Calculated properties

the gas-phase reaction SeMe(nPr) → SeMe + nPr was studied in a collision-limit estimate on ωB97M(2)//PBE0-D3(BJ) (remark: not checked against measurements), where its log10 k∞ (s⁻¹), upper bound, 200 °C equals -10.1, its log10 k∞ (s⁻¹), upper bound, 300 °C equals -5.0 and its log10 k∞ (s⁻¹), upper bound, 400 °C equals -1.4.

the gas-phase reaction Sc(SiH3)3 → Sc(SiH3)2 + SiH3 was studied in a collision-limit estimate on ωB97M-V//PBE0-D3(BJ) (remark: not checked against measurements), where its log10 k∞ (s⁻¹), upper bound, 200 °C equals -5.9, its log10 k∞ (s⁻¹), upper bound, 300 °C equals -1.9 and its log10 k∞ (s⁻¹), upper bound, 400 °C equals 0.9.

the gas-phase reaction [AlMe2(OEt)]2 → 2 AlMe2(OEt) was studied in a collision-limit estimate on CCSD(T)//PBE0-D3(BJ) (remark: not checked against measurements), where its log10 k∞ (s⁻¹), upper bound, 200 °C equals -6.5, its log10 k∞ (s⁻¹), upper bound, 300 °C equals -1.7 and its log10 k∞ (s⁻¹), upper bound, 400 °C equals 1.7.

Within a collision-limit estimate on r²SCAN-D4//PBE0-D3(BJ), the gas-phase reaction WCl(OH)5 → WCl(OH)4 + OH (remark: not checked against measurements) is found to have a log10 k∞ (s⁻¹), upper bound, 200 °C of -18.1, a log10 k∞ (s⁻¹), upper bound, 300 °C of -11.8 and a log10 k∞ (s⁻¹), upper bound, 400 °C of -7.4.